Computed values

(100)-oriented triclinic Ag7Al3 surface (P-1, No. 2), d_slab = 7.8 Å by hybrid DFT (HSE06) (remark: doubtful) → work function 4.25 eV
Pd5Se (C2/m), (010) surface, 6.5 Å film by DFT (PBEsol) → work function 5.12 eV
Au3Sb2 (R-3m), (11-20) surface, 7.9 Å film by DFT (LDA) → work function 5.02 eV
(10-11)-oriented rhombohedral Fe7Zr6 surface (R-3m, No. 166), d_slab = 4.2 Å by DFT (r2SCAN) → work function 3.50 eV
(10-10)-oriented hexagonal Cu3Si2Sr surface (P6_3/mmc, No. 194), d_slab = 3.5 Å by DFT (PBEsol) (remark: doubtful) → work function 3.56 eV
(110)-oriented monoclinic Sc4SeTe4 surface (C2/m, No. 12), d_slab = 15.1 Å by DFT (PBEsol) → work function 3.76 eV
(001)-oriented cubic NiSbTe surface (P2_13, No. 198), d_slab = 9.4 Å by hybrid DFT (HSE06) → work function 4.57 eV
(110)-oriented tetragonal Au4InSc5 surface (P4/mmm, No. 123), d_slab = 9.5 Å by DFT (r2SCAN) → work function 3.80 eV
(100)-oriented tetragonal AlCu4Zn4 surface (I4/mmm, No. 139), d_slab = 7.8 Å by DFT (LDA) → work function 4.50 eV
(110)-oriented tetragonal Ru5SnTi4 surface (P4/mmm, No. 123), d_slab = 4.3 Å by DFT (PBEsol) → work function 4.58 eV
(101)-oriented tetragonal CoGe3Ti4 surface (I4/mcm, No. 140), d_slab = 11.0 Å by DFT (PBEsol) → work function 4.12 eV
(10-10)-oriented hexagonal AlCaMg surface (P-62m, No. 189), d_slab = 13.5 Å by DFT (r2SCAN) → work function 3.09 eV